Computed values

CuSc3SiS7 (#173) was studied in HSE06, where its calculated least direct gap equals 2.56 eV.